Computed values

* Sc2SeS2 (Fddd): G0W0 with the Wannier-Mott model (from r²SCAN) (remark: with the binding by the Wannier-Mott model) computed optical gap by G0W0 and the Bethe-Salpeter equation 2.01 eV, energy of the lowest direct exciton by G0W0 and the Bethe-Salpeter equation 2.01 eV
* (013) Ca3PdP2 surface (Pnma): r²SCAN surface energy 0.75 J/m2
* (21-30) wurtzite InSb surface (P63mc): r²SCAN+rVV10 surface energy 0.50 J/m2
* VAl10 (Fd-3m): r²SCAN energy of the cheapest swap of two unlike atoms 2.82 eV
* Sr2GeSe4 (Ama2), (110) surface: r²SCAN+rVV10 surface energy 0.48 J/m2
* ZrTa2C2 (P-3m1): r²SCAN density 11.61 g/cm³, energy above competing phases 106 meV/atom, cohesive energy 8.08 eV/atom, states at Fermi level 0.33 per eV per atom
* CsBaVSe4 (P21/m): r²SCAN+rVV10 elongation of the equilibrium shape 1.16, flatness of the equilibrium shape 1.443, share of the equilibrium shape on its main form of face 32 %, mean surface energy of the equilibrium shape 0.28 J/m², formation energy of a 5 nm particle -1.419 eV per atom, sphericity of the equilibrium shape 0.86
* (10-11) MnFeAs surface (P-62m): r²SCAN surface energy 0.95 J/m2
* Tb2CBr2 (R-3m): r²SCAN+D4 exfoliation energy 11.3 meV/Å², exfoliation energy without the dispersion term 2.66 meV/Å²
* Sc2Rh3Au3 (P4mm): r²SCAN+rVV10 magnetic moment 0.00 μB/atom
* (10-14) Y2CSe surface (R-3m): r²SCAN (remark: on (10−14), next to C and Y) energy of H2's fragments side by side in r2SCAN -0.84 eV
* CrNi15Sb4 (P4/mmm): r²SCAN formation energy -0.06 eV/atom